DFT results

Au$_5$La (space group No. 216) by vdW-DF-C09 -> formation energy from the elements -0.45 eV atom⁻¹
Al$_8$Ti$_3$Hf (space group No. 8) by DFT (r2SCAN) -> V/N 16.2 Å3/atom
trirutile VTa$_2$O$_6$, (100)-plane biaxial strain: +2% by mBEEF (remark: not the ground state) -> maximum local spin moment 2.546 μ_B, strain-induced change in total energy 8.502 meV/atom, mean in-plane stress (negative in compression) 5.851 GPa
Ge$_5$STe$_4$ (space group No. 166) by hybrid DFT (HSE06) -> calculated bandgap 0.43 eV